DFT results

Formula; Case; Theory; Calculated widest gap near the Fermi level [eV]; Calculated gap between filled and empty levels [eV]
gallium selenide; neutral selenium vacancy in a sheet, 64-atom simulation cell; DFT (PBEsol); 1.036; 1.036